Computed values

We ran detailed balance with unit sticking on optB88-vdW//rev-vdW-DF2 on BH3 adsorbed on Rh(111) (remark: the same calculation in rev-vdW-DF2 missed its lab check on binding energies) and found that its log10 k_des (s⁻¹) at 200 °C is -9.5, its log10 k_des (s⁻¹) at 300 °C is -4.9 and its log10 k_des (s⁻¹) at 400 °C is -1.8.
When the reaction Mo((CH3)3CN)2(N(CH3)2)2* + O* → Mo((CH3)3CN)2(CH3NCH2)(N(CH3)2)* + OH* on Mo(110) is calculated with RPBE//rev-vdW-DF2 (remark: this method puts whole depositions too far uphill), the reaction energy relative to isolated adsorbed species, without coadsorbate interactions is -0.01 eV.
When gaseous RhF6⁺ (singlet, in loosely held pieces, cation of: rhodium hexafluoride) is calculated with ωB97X-D3(BJ), the net atomic charge of rhodium in the Hirshfeld scheme is 1.08 e, the lowest Hirshfeld (stockholder) charge at any one fluorine centre is -0.11 e and the maximum Hirshfeld partial charge among the F atoms is 0.12 e.
We ran r2SCAN+rVV10 on the reaction Si3H8(g) → Si2H5* + SiH3* (dissociative adsorption) at two neighbouring atoms of a step's edge (bare Si and bare Si) on otherwise H-terminated Si(001)-(2×1) with nonrebonded SB steps (surface supercell of 4.73 nm²) and found that its Si–Si interatomic distance in the product geometry, shorter of the two new bonds is 2.34 angstrom and its d_Si–Si in the final state (FS), longer of two bonds formed is 2.35 angstrom.